Simulation summary

r²SCAN gives ScMgAg4 [Cmmm] a states at the Fermi level of 0.52 per eV per atom.

r²SCAN gives CaGeAs [P4/nmm, no. 129] a states at the Fermi level of 0.26 per eV per atom.

r2SCAN+rVV10 predicts that Ca4Rh [Cmce, no. 64] has a states at the Fermi level of 0.61 per eV per atom.

r²SCAN predicts that Nd3Pt7Sb4 [C2/m, no. 12] has a states at the Fermi level of 0.45 per eV per atom.